First-principles data

formula; symmetry; system; functional; volume [Å³/atom]
Pd2ZnSiO5; P222_1; -; r2SCAN meta-GGA; 12.4
Ni5Fe6TiO16; P2/m; -; r2SCAN+U; 10.4
Heusler Ru2MnGa; Fm-3m; -; r2SCAN meta-GGA; 13.2
YSi5; P-1; -; r2SCAN meta-GGA; 20.6
Nb3N2; C2/c; -; r2SCAN meta-GGA; 12.4
Pd5CoTe4; C2; -; r2SCAN meta-GGA; 21.0
La2CuMnAsO2Te; P4/nmm; -; r2SCAN meta-GGA; 19.9
Cu5LaSi; P2_1/c; -; r2SCAN meta-GGA; 15.0
AlFe3Mn8Li4O16; Pmmm; -; r2SCAN+U; 9.8
FeCo2B; Pnma; -; r2SCAN meta-GGA; 9.5
SnTeO4; P2_1/c; -; r2SCAN+rVV10; 13.2
Hf3BN5; P3; -; r2SCAN meta-GGA; 12.6
FeSi3; P-1; -; r2SCAN meta-GGA; 14.0
Ti2SeS2; C2/c; -; r2SCAN+rVV10; 18.3
Mg2BaP2; Pnma; -; HSEsol; 23.7
NaAgFe2S4; P21; -; r2SCAN meta-GGA; 21.1
Ir3Bi4O12; P2_1/c; no spin; r2SCAN+rVV10; 13.5
Bi2TeS2; Pnma; -; r2SCAN+rVV10; 28.8
Co4Mn4C; I4/mmm; -; r2SCAN meta-GGA; 11.3
Zn2CoSi; P1; -; r2SCAN meta-GGA; 12.4
MnFeO3H; Cmc2_1; -; r2SCAN+U+rVV10; 9.6
Cu3YAs2; P4/nmm; no spin; r2SCAN meta-GGA; 16.4
Ti2AuZnSb3; P42/mmc; -; r2SCAN+rVV10; 20.6
ScZr2SiP2S12Cl; P-1; -; r2SCAN+rVV10; 22.9